Simulation summary

[SevenNet-0 (machine-learned potential)] VFe2C (space group Pna21), uniaxial [100] strain of -2.25%: volume = 9.9 Å3/atom
[DFT (PBEsol)] Co3NiAl4 (space group Im-3m): computed electronic band gap = 0.00 eV